We ran DFT (PBEsol) on the band of the Si-O stretch of OH bonded to Si (mixed with the motion of the slab's own bonds; the highest in wavenumber of 3 such; one mode per cell) at the reacting site after the step O-H* + HfCl4 → O-HfCl3* + HCl on α-quartz SiO₂(101̄0) with a vicinal OH density of 7.6 per nm² (supercell cross-section 1.3 nm²) (remark: not checked against measurements; the product may have lower forms) and found that its IIR per cell (E ⊥ surface) is 63 km/mol.